DFT results

PET-OMat-S (machine-learned potential) predicts that MnO [R-3m, no. 166] ((0001)-plane biaxial strain: -3%, cell clamped out of plane) (remark: doubtful) has an energy difference ΔE with respect to the unstrained lattice of 23.00 meV atom⁻¹ and a half-trace of the in-plane stress tensor (compression negative) of -11.54 GPa.
LDA predicts that AlCo [R-3m, no. 166] ((0001)-layered antiferromagnetic order) has a near-Fermi-level density of states (DOS, window half-width ≈ 0.4 eV) of 1.009 states/eV per atom and a largest atomic spin magnetic moment of 0.537 μB.
PBE predicts that rhombohedral GeTe has a theoretical direct band gap of 0.545 eV.
PBEsol gives Sb₂CoFeO₆ [R3, no. 146] a largest atomic spin magnetic moment of 3.634 μB.